{"compound": "scandium indium nitride Sc₂InN₃", "space_group": "P3̄m1, #164", "method": "PBEsol", "shear modulus (VRH average) [GPa]": 124.9, "Hill Young's modulus E_H [GPa]": 310.6, "C11 [GPa]": 401.8, "C12 [GPa]": 112.5, "C13 [GPa]": 101.6}
{"compound": "ordered Mg₀.₂Hg₀.₈S", "space_group": "I4̄, #82", "method": "PET-MAD-S 1.6 (machine-learned potential)", "shear modulus (VRH average) [GPa]": 13.32, "Hill Young's modulus E_H [GPa]": 36.95, "C11 [GPa]": 68.49, "C12 [GPa]": 45.09, "C13 [GPa]": 50.09, "C33 [GPa]": 63.84}
{"compound": "Pd₃CoGe₂Si₂", "space_group": "Pm, #6", "method": "MACE-MPA-0 (machine-learned potential)", "shear modulus (VRH average) [GPa]": 54.89, "Hill Young's modulus E_H [GPa]": 145.4, "VRH Poisson's ratio": 0.324, "polycrystalline longitudinal sound velocity [km/s]": 5.078, "polycrystalline transverse sound velocity [km/s]": 2.590, "Debye temperature Θ_D from the average sound velocity [K]": 352.6}
{"compound": "ordered Sn₀.₁₂₅Si₀.₈₇₅", "space_group": "Pmm2, #25", "method": "GFN1-xTB (tight binding)", "shear modulus (VRH average) [GPa]": 40.35, "Hill Young's modulus E_H [GPa]": 104.2, "VRH Poisson's ratio": 0.292, "H_V (empirical estimate) [GPa]": 6.092, "polycrystalline longitudinal sound velocity [km/s]": 6.938, "polycrystalline transverse sound velocity [km/s]": 3.761}
{"compound": "indium aluminum oxide InAlO₃", "space_group": "Cm, #8", "method": "MACE-MPA-0 (machine-learned potential)", "shear modulus (VRH average) [GPa]": 38.99, "Hill Young's modulus E_H [GPa]": 102.0, "VRH Poisson's ratio": 0.308, "polycrystalline longitudinal sound velocity [km/s]": 5.131, "polycrystalline transverse sound velocity [km/s]": 2.701, "Debye temperature Θ_D from the average sound velocity [K]": 395.0}
{"compound": "magnesium hafnium nitride Mg₄HfN₄", "space_group": "P4̄3m, #215", "method": "PET-OMAD-S (machine-learned potential)", "shear modulus (VRH average) [GPa]": 71.14, "Hill Young's modulus E_H [GPa]": 181.2, "C11 [GPa]": 242.2, "C12 [GPa]": 78.79, "C44 [GPa]": 64.84, "VRH Poisson's ratio": 0.273}
{"compound": "ordered Na₀.₅Li₀.₅TaO₃", "space_group": "R3, #146", "method": "MACE-MPA-0 (machine-learned potential)", "shear modulus (VRH average) [GPa]": 70.67, "Hill Young's modulus E_H [GPa]": 172.7, "C11 [GPa]": 200.6, "C12 [GPa]": 41.05, "C13 [GPa]": 60.77, "C33 [GPa]": 206.3}
{"compound": "rutile manganese difluoride", "space_group": "P4₂/mnm, #136", "experiment": "shear modulus = 30.8 GPa (rutile, 298 K, Hill average from single-crystal elastic constants, ultrasonic pulse), ordered moment = 5 μB (rutile, for Mn), Poisson's ratio = 0.341 (rutile, 300 K, Hill average of single-crystal constants, pulse ultrasonic), longitudinal speed of sound = 5.777 km/s (rutile, 298 K, isotropic Hill average from single-crystal elastic constants, ultrasonic pulse)", "method": "PBEsol", "shear modulus (VRH average) [GPa]": 26.58, "Hill Young's modulus E_H [GPa]": 73.02, "highest spin moment of any atom [Bohr magnetons]": 4.416, "VRH Poisson's ratio": 0.374, "polycrystalline longitudinal sound velocity [km/s]": 5.783}
{"compound": "ordered Mg₂Sn₀.₅Ge₀.₅", "space_group": "P4/mmm, #123", "method": "PBEsol", "shear modulus (VRH average) [GPa]": 32.95, "Hill Young's modulus E_H [GPa]": 80.43, "C11 [GPa]": 87.80, "C12 [GPa]": 27.27, "C13 [GPa]": 27.59, "C33 [GPa]": 91.45}
{"compound": "hexagonal close-packed aluminum", "experiment": "Al (Fm-3m): Young's modulus = 69 GPa (bulk); Al (fcc, Fm-3m): shear modulus = 26 GPa", "method": "SevenNet-0 (machine-learned potential)", "shear modulus (VRH average) [GPa]": 22.09, "Hill Young's modulus E_H [GPa]": 60.48, "C11 [GPa]": 113.1, "C12 [GPa]": 64.94, "C13 [GPa]": 62.04, "C33 [GPa]": 94.03}
{"compound": "AuKSeO₆", "space_group": "P312, #149", "method": "SevenNet-0 (machine-learned potential)", "shear modulus (VRH average) [GPa]": 19.53, "Hill Young's modulus E_H [GPa]": 52.03, "C11 [GPa]": 128.5, "C12 [GPa]": 89.92, "C13 [GPa]": 19.79, "C33 [GPa]": 47.29}
{"compound": "ZrSi₃O₈", "space_group": "Cmmm, #65", "method": "PBEsol", "shear modulus (VRH average) [GPa]": 152.1, "Hill Young's modulus E_H [GPa]": 381.8, "VRH Poisson's ratio": 0.255, "polycrystalline longitudinal sound velocity [km/s]": 9.976, "polycrystalline transverse sound velocity [km/s]": 5.722}
{"compound": "FeCoPtNi", "space_group": "Pmmm", "method": "PET-OMat-S (machine-learned potential)", "shear modulus (VRH average) [GPa]": 96.28, "Hill Young's modulus E_H [GPa]": 244.8}
{"compound": "zinc(II) oxide (ZnO)", "space_group": "F4̄3m, #216", "experiment": "ZnO (P63mc): Young's modulus = 127 GPa (ceramic, 298 K, extrapolated to zero porosity); ZnO (hexagonal, P63mc): shear modulus = 45 GPa (293 K, polycrystal average from single-crystal data)", "method": "PBE", "shear modulus (VRH average) [GPa]": 40.65, "Hill Young's modulus E_H [GPa]": 110.4, "C11 [GPa]": 156.8, "C12 [GPa]": 116.3, "C44 [GPa]": 64.59}
{"compound": "calcium aluminum niobium sulfide Ca₂AlNbS₆", "space_group": "R3, #146", "method": "PET-OMat-S (machine-learned potential)", "shear modulus (VRH average) [GPa]": 22.05, "Hill Young's modulus E_H [GPa]": 56.59, "C11 [GPa]": 95.21, "C12 [GPa]": 40.52, "C13 [GPa]": 19.58, "C33 [GPa]": 59.93}
{"compound": "potassium zinc chloride K₃ZnCl₅", "space_group": "I4/mcm, #140", "method": "PET-OMat-S (machine-learned potential)", "shear modulus (VRH average) [GPa]": 7.01, "Hill Young's modulus E_H [GPa]": 18.03, "C11 [GPa]": 19.86, "C12 [GPa]": 9.08, "C13 [GPa]": 11.65, "C33 [GPa]": 22.60}